## Al2AsP [P3m1], neutral antisite phosphorus on the arsenic sublattice (site 2 of 3), 48-atom cell, from the pure elements
MACE-MPA-0 (machine-learned potential) results
defect formation energy: -0.30 eV

## In3Ga2P3As2 [Cm]
GGA-PBEsol results
hole effective mass (harmonic mean over directions): 0.078 mₑ